First-principles data

Mg7Ta (space group Fm-3m), uniaxially strained by +3% along [001], zero transverse strain
functional: PBE
average distance from each atom to its closest neighbor: 3.100 Å
shortest Mg nearest-neighbour distance: 3.100 Å
first-shell Mg bond distance (max.): 3.147 Å

Ge3Si3N8 (space group R3), on the lattice of Zr3Si3N8
functional: PBEsol
average distance from each atom to its closest neighbor: 1.797 Å
average distance from the Ge site to its 4 nearest neighbors: 1.932 Å

rock salt KCl, -3.6% (001) biaxial strain, out-of-plane dimension fixed
functional: PBE
average distance from each atom to its closest neighbor: 3.076 Å
shortest K nearest-neighbour distance: 3.076 Å
first-shell K bond distance (max.): 3.191 Å

TiSi (space group Cmmm), +3% (100) biaxial strain, out-of-plane dimension fixed
functional: PBEsol
average distance from each atom to its closest neighbor: 2.662 Å
shortest Si nearest-neighbour distance: 2.662 Å
first-shell Si bond distance (max.): 2.879 Å

Ge3As4 (space group I-43d), +1.6% biaxial strain in the (001) plane, other dimensions held
functional: PBEsol
average distance from each atom to its closest neighbor: 2.483 Å
shortest Ge nearest-neighbour distance: 2.482 Å
first-shell Ge bond distance (max.): 2.485 Å

Ba2CuTeO6 (space group I4/mmm), +3% biaxial strain in the (110) plane, other dimensions held
functional: PBEsol
average distance from each atom to its closest neighbor: 2.150 Å
shortest O nearest-neighbour distance: 1.933 Å
first-shell O bond distance (max.): 2.143 Å

ordered In0.5Al0.5N (space group R3m), uniaxially strained by +1.6% along [0001], zero transverse strain
functional: PBE
average distance from each atom to its closest neighbor: 2.000 Å
shortest Al nearest-neighbour distance: 1.887 Å
first-shell Al bond distance (max.): 2.017 Å

orthorhombic SnSe (space group Pnma), under +1.5% shear between [001] and [100]
functional: rev-vdW-DF2
average distance from each atom to its closest neighbor: 2.780 Å
shortest Se nearest-neighbour distance: 2.778 Å
first-shell Se bond distance (max.): 2.827 Å